bare anatase TiO2(101), reaction Sn(NMe2)4 → Sn(NMe2)3* + NMe2* (dissociative adsorption), 1.16 nm² cell | r2SCAN+rVV10 | length of the new Sn-O bond in the product: 2.00 Å | length of the new N-Ti bond in the product: 1.93 Å